Computed values

Within transition-state theory on RPBE//r2SCAN+rVV10, the etch step (*Si)2(*SiH)Si(OH) + HCl(g) → (*Si)2SiCl(OH) + *SiH2 (HCl breaking the Si-Si dimer bond) on Si(100)-(2×1), with one OH and one H on each dimer, and every OH on the same side of the row (1.18 nm² cell) (remark: r2SCAN+rVV10 missed its lab check on barriers) is found to have a log10 of the rate of crossing the barrier in s⁻¹ (from the gas at 1 Torr, per free site, 25 °C) of -14.4, a log10 of the rate of crossing the barrier in s⁻¹ (from the gas at 1 Torr, per free site, 250 °C) of -7.2, a log10 of the rate of crossing the barrier in s⁻¹ (from the gas at 1 Torr, per free site, 600 °C) of -3.2 and a log10 of the rate constant of crossing the barrier in s⁻¹ (from the adsorbed state, 25 °C) of -6.2.